First-principles data

1. zinc-blende gallium phosphide (No. 216), O–N defect pair (O_P–N_P), charge 0, spin 1/2, about Cs symmetry, nucleus: N with 4 Ga at 2.02 to 2.05 Å, part of the defect, 2.05 Å from the atom with the most spin: HSE06 p contribution to the site's PAW-sphere spin magnetisation 0.045 electrons
2. reaction Co(Me-amd)2* → Co(CH3NC(CH3)NCH2)(Me-amd)* + H* on Co/Si-terminated CoSi(100) precovered with 3.8 I per nm², 1.56 nm² cell, Me-amd: N,N'-dimethylacetamidinate: harmonic transition-state theory on RPBE//rev-vdW-DF2 (remark: the barrier may be far too high, as the path may not begin at the reactant's lowest pose; the search may have missed a lower arrangement of the layer; may be too fast, as any rise to the separated fragments isn't counted) 200 °C forward rate constant, log10(k/s⁻¹) -7.8, 300 °C forward rate constant, log10(k/s⁻¹) -4.0, 400 °C forward rate constant, log10(k/s⁻¹) -1.4
3. Br-terminated Ge(100)-(2×1) (one Br per dimer atom), etch step (*Ge)2(*GeBr)GeBr + HCl(g) → (*Ge)2GeBrCl + *GeHBr (HCl breaking the Ge-Ge dimer bond), simulation cell of 1.28 nm²: r2SCAN+rVV10 (remark: not checked against measurements) initial-state adsorption energy Ead (negative for binding) -0.19 eV, energy of the product state with respect to the non-interacting reactants 0.52 eV
4. a 3-atom Rh cluster on α-cristobalite SiO2(101) with 4.9 NH2 per nm², lowest form found, unreacted with the surface: rev-vdW-DF2 (remark: the same calculation in r2SCAN+rVV10 missed its lab check; may include a change of the surface itself; an atom lies within the surface; rests on an intact structure that is metastable against reacting with the surface; the surface is metastable, as it has a lower form) binding energy of one atom to the rest of the adsorbed cluster, relative to an isolated adatom (positive if bound) 0.44 eV
5. Si0.5Ge0.5(100)-(2×1) with one Cl per dimer atom, etch step (*Si)2SiCl2 + Cl(g) → (*Si)SiCl3 + *Si• (Cl• breaking the Si-Si back bond; once the site has reacted with 1 Cl2), before the step the site Si has bonds of 2.04 and 2.06 (to Cl) and 2.33 and 2.34 Å (to Si), 1.22 nm² slab cell: HSE06-D3(BJ)//r2SCAN+rVV10 with a CCSD(T) cluster correction (remark: not checked against measurements; includes the strain of a crowded layer; one random arrangement of the alloy; the path was followed in a higher electronic state; without the halogen atom's spin-orbit coupling) reaction energy ΔEr from the isolated reactants to the product -2.09 eV
6. lone Sc adatom on a suspended h-BN sheet, one layer thick, with a tetravacancy of one N and its three neighbours, its 6 edge atoms replaced by O, transition state for permeation through the layer: r2SCAN+rVV10 deformation energy of the sheet 0.41 eV
7. 4H-SiC (P63mc), B on C's site next to S on C's site, 4H polytype, charge 0, spin 1/2, on the hexagonal site of C and the quasi-cubic site of C, about C1 symmetry: HSE06 (remark: probably depends on the cell's size) summed spin population Σρ(B) 0.00 electrons, summed spin population Σρ(C) 0.27 electrons, summed spin population Σρ(S) 0.03 electrons, summed spin population Σρ(Si) 0.71 electrons
8. Ge4SeS3 (No. 2), substitutional Au impurity at the Ge site, ordered alloy, host site 2i (neighbors: 2 × S, 1 × Se, ⟨d⟩ = 2.48 Å): r2SCAN+rVV10 with HSE06 band edges (remark: may be too deep; such peaks were too low in GaN; this method missed its lab check on levels) PL peak position for radiative hole capture by the -3 charge state 0.78 eV
9. V_O–Cl complex near the a-HfO2/a-SiO2 interface, 1.2 Å into the a-HfO2 from interface 1: HISS (remark: one site in one model; a nearby site is lower; a lower state of another sort isn't counted; a lower structure may be missing; includes a wider rearrangement of the stack; not checked against measurements) passivation reaction energy at the midgap Fermi level of amorphous HfO2, chemical potential set by Cl2 molecules (negative if exothermic) -2.52 eV, reaction energy for passivating the defect with HCl and liberating 1/2 H2, Fermi level at the middle of the amorphous HfO2 band gap (exothermic negative) -1.50 eV
10. a Ge vacancy near the interface of SiO2 on Ge(001), 4.9 Å into the Ge from interface 1, at a site bonded to 4 Ge, Fermi level at the VBM of Ge, against Ge: r2SCAN (remark: one site in one model; not converged with the cell's size; not checked against measurements) formation energy (q = +1) 3.40 eV, formation energy (q = 0) 2.84 eV, formation energy (q = -1) 2.75 eV, formation energy (q = -2) 2.84 eV, formation energy (q = -3) 3.38 eV
11. IrSi (iridium monosilicide) (No. 62), vacancy-mediated Fe diffusion, Ir-site species + V_Ir pair, cell setting with b < a < c: RPBE on r2SCAN geometries (remark: not checked against measurements) vacancy–solute binding energy, positive for attraction 0.00 eV
12. SiF2–NH linkage (Si–N) in the cyclic silicon nitride cluster SiF2NH(SiH2NH)3 cleaved by HF together with H3O⁺ in aqueous solution, 3 additional explicit water molecules, 1 M preassociated etchant, alternative associative pathway, not the lowest path found: ωB97M-V/C-PCM//B3LYP-D4 (remark: this method missed its lab check; ωB97M-V's Si-N barriers are far below those from measured etch rates) largest free energy barrier at 25 °C measured from the reactants or any preceding minimum 42.2 kJ mol⁻¹